{"formula": "rhombohedral MoB4 (molybdenum tetraboride)", "sg": "R-3m", "xc": "DFT (r2SCAN)", "energy above the lowest-energy combination of other phases [meV/atom]": 48, "N(E_F) [per eV per atom]": 0.16}
{"formula": "monoclinic KBr2Cl", "sg": "P2/m", "xc": "r2SCAN+rVV10", "energy above the lowest-energy combination of other phases [meV/atom]": 28}
{"formula": "trigonal SmHfN2Cl", "sg": "P3m1", "xc": "DFT (r2SCAN)", "energy above the lowest-energy combination of other phases [meV/atom]": 97}
{"formula": "BiTaOF6", "sg": "P21/m", "xc": "DFT (r2SCAN)", "energy above the lowest-energy combination of other phases [meV/atom]": 28}
{"formula": "tetragonal Nb4CoCu", "sg": "P4/mcc", "xc": "DFT (r2SCAN)", "energy above the lowest-energy combination of other phases [meV/atom]": 45, "N(E_F) [per eV per atom]": 1.13}
{"formula": "rhombohedral NaSnP", "sg": "R3m", "xc": "r2SCAN+rVV10", "energy above the lowest-energy combination of other phases [meV/atom]": 13}
{"formula": "monoclinic PbGe2Se2S", "sg": "Cc", "xc": "r2SCAN+rVV10", "energy above the lowest-energy combination of other phases [meV/atom]": 44}
{"formula": "cubic Zr4BN3", "sg": "Pm-3m", "xc": "DFT (r2SCAN)", "energy above the lowest-energy combination of other phases [meV/atom]": 13, "N(E_F) [per eV per atom]": 0.30}
{"formula": "ZnSb2", "sg": "P43212", "xc": "r2SCAN+rVV10", "energy above the lowest-energy combination of other phases [meV/atom]": 73}
{"formula": "monoclinic NaHCl2", "sg": "C2/m", "xc": "r2SCAN+rVV10", "energy above the lowest-energy combination of other phases [meV/atom]": 34}
{"formula": "tetragonal RbTaWO6", "sg": "P4_1", "xc": "DFT (r2SCAN)", "energy above the lowest-energy combination of other phases [meV/atom]": -25}
{"formula": "monoclinic Sr3CdZn5O9", "sg": "Cc", "xc": "DFT (r2SCAN)", "energy above the lowest-energy combination of other phases [meV/atom]": 57, "cohesive energy of the solid [eV atom⁻¹]": 4.18}
{"formula": "trigonal SnAsBr", "sg": "P-3m1", "xc": "r2SCAN+rVV10", "energy above the lowest-energy combination of other phases [meV/atom]": 108}
{"formula": "monoclinic NO2Cl (nitryl chloride)", "sg": "P2_1", "xc": "optB86b-vdW", "energy above the lowest-energy combination of other phases [meV/atom]": 30}
{"formula": "hexagonal Zr2Nb3Al", "sg": "P6_3/mmc", "xc": "DFT (r2SCAN)", "energy above the lowest-energy combination of other phases [meV/atom]": 46, "N(E_F) [per eV per atom]": 1.23}
{"formula": "orthorhombic CaSiP2", "sg": "P2_12_12_1", "xc": "DFT (r2SCAN)", "energy above the lowest-energy combination of other phases [meV/atom]": 7}
{"formula": "monoclinic Bi2CdS3Cl2", "sg": "C2/m", "xc": "DFT (r2SCAN)", "energy above the lowest-energy combination of other phases [meV/atom]": 56}
{"formula": "rhombohedral Tl2(C3H6)(B12H12)", "sg": "R3", "xc": "r2SCAN+rVV10", "energy above the lowest-energy combination of other phases [meV/atom]": 45}
{"formula": "Mg2ScTaO6", "sg": "R3", "xc": "r2SCAN+rVV10", "energy above the lowest-energy combination of other phases [meV/atom]": 17}
{"formula": "trigonal SrVSbO6", "sg": "P312", "xc": "DFT (r2SCAN)", "energy above the lowest-energy combination of other phases [meV/atom]": 82}
{"formula": "monoclinic Cs2GaIBr6", "sg": "C2/c", "xc": "r2SCAN+rVV10", "energy above the lowest-energy combination of other phases [meV/atom]": 24}
{"formula": "HfOs3B", "sg": "Pm-3m", "xc": "DFT (r2SCAN)", "energy above the lowest-energy combination of other phases [meV/atom]": 123, "N(E_F) [per eV per atom]": 0.39}
{"formula": "triclinic RbW4S8", "sg": "P-1", "xc": "r2SCAN+rVV10", "energy above the lowest-energy combination of other phases [meV/atom]": 44, "cohesive energy of the solid [eV atom⁻¹]": 5.45}
{"formula": "monoclinic CsTlTi2O5", "sg": "Cm", "xc": "DFT (r2SCAN)", "energy above the lowest-energy combination of other phases [meV/atom]": 28}